First-principles data

r2SCAN+U predicts that La7Mo7O30 in P-1 has a density ρ of 6.10 g/cc and an energy above the convex hull of competing phases of 2 meV/atom. r2SCAN+rVV10 predicts that zinc peroxide in Pa-3 has a shear modulus of 74 GPa and a Young modulus of 193 GPa.